Calculated properties

Within RPBE//rev-vdW-DF2, Si2H6 adsorbed on Si-terminated CoSi2(111) precovered with 2.7 (Cp) per nm² (1.49 nm² cell) (remark: the same calculation in rev-vdW-DF2 missed its lab check on clean surfaces; the search may have missed a lower arrangement of the layer) is found to have an adsorption energy (negative if bound) of 0.25 eV. Within ωB97M-V//r2SCAN+rVV10, NO adsorbed on bare monoclinic HfO2(001) (coverage 0.95 per nm², intact) (remark: not checked against measurements; the surface is metastable, as it has a lower form; a bond of the surface opens) is found to have an adsorption energy (negative if bound) of -0.85 eV. Within optB88-vdW//rev-vdW-DF2, atomic I adsorbed on Co/Si-terminated CoSi(100) precovered with 2.6 acac per nm² (1.56 nm² cell, acac: acetylacetonate) (remark: the same calculation in rev-vdW-DF2 missed its lab check on clean surfaces; the layer rearranges into a higher form than its reference, and a lower one may exist) is found to have an adsorption energy (negative if bound) of -2.39 eV. Within RPBE//rev-vdW-DF2, Mo(C6H6)2/Mo(321) (remark: the same calculation in rev-vdW-DF2 missed its lab check; an adsorbate's ring lies on the surface, and has nearly left its metal) is found to have an adsorption energy (negative if bound) of -2.62 eV. WCl5 adsorbed on an amorphous Al2O3 surface carrying 7.2 F per nm² (adsorbed as the whole molecule, 0.90 per square nanometre) was studied in rev-vdW-DF2//r2SCAN+rVV10 (remark: not checked against measurements; partly dissociated, with a bond stretched by over 18%; one small patch, and a learned potential made the glass; the surface is metastable, as it has a lower form; a bond of the surface opens), where its adsorption energy (negative if bound) equals -1.81 eV. Within r2SCAN+rVV10//rev-vdW-DF2, atomic Cl adsorbed on Ni-terminated δ-Ni2Si(100) (axes b < a < c) precovered with 5.7 Cl per nm² (in-plane cell area 1.05 nm²) (remark: the same calculation in rev-vdW-DF2 missed its lab check on clean surfaces) is found to have an adsorption energy (negative if bound) of -3.39 eV and a change in adsorption energy from the clean surface (positive if weaker) of 0.29 eV. Within rev-vdW-DF2, Cu(P(CH3)3)(acac) adsorbed on Al-terminated θ-CuAl2(001) precovered with 10.9 Al per nm² (1.83 nm² cell, acac: acetylacetonate) (remark: this method missed its lab check on clean surfaces; the surface itself rearranges; an adsorbed state may be short-lived; it may split as it lands) is found to have an adsorption energy (negative if bound) of -3.04 eV. Within optB88-vdW//rev-vdW-DF2, SiH4 adsorbed on Ir(211) precovered with 1.6 hfac per nm² (1.82 nm² cell, hfac: hexafluoroacetylacetonate) (remark: the same calculation in rev-vdW-DF2 missed its lab check on clean surfaces; it may split as it lands) is found to have an adsorption energy (negative if bound) of -0.34 eV.